{"formula": "amorphous SiO2 with 4.1 OH per nm²", "case": "band of the O-H stretch of weakly hydrogen-bonded OH bonded to Si (one mode per cell) at the reacting site after the step O-H* + (O)2Hf(C5H5)(NMe2)* → (O)3Hf(C5H5)* + HNMe2 (earlier: HfCp(NMe2)3 binds at O-H and loses NMe2 as HNMe2, then the grafted group loses NMe2 as HNMe2 to another O-H), 1.5 nm² cell", "xc": "PBEsol", "remark": "not checked against measurements; one small patch, and a learned potential made the glass; the product may have lower forms; rough, from few k-points", "in-plane IR intensity per cell (x + y) [km/mol]": 200}